Calculated properties

Task: estimate the DFT-PBEsol result for tetragonal RbMgAgTe2 in I-4m2, tetragonal.
Answer: G_Hill 10.94 GPa, Young's modulus (Voigt–Reuss–Hill average) 28.41 GPa, C11 53.86 GPa, C12 9.07 GPa and C13 12.88 GPa

Task: estimate the DFT-PBEsol result for Ca2MgSbBi in Cmc21.
Answer: G_Hill 23.28 GPa, Young's modulus (Voigt–Reuss–Hill average) 57.37 GPa, ν_H 0.232, longitudinal sound velocity v_l (polycrystalline) 3.689 km/s, transverse acoustic velocity v_T in polycrystalline form 2.179 km/s and Debye temperature (elastic) 232.7 K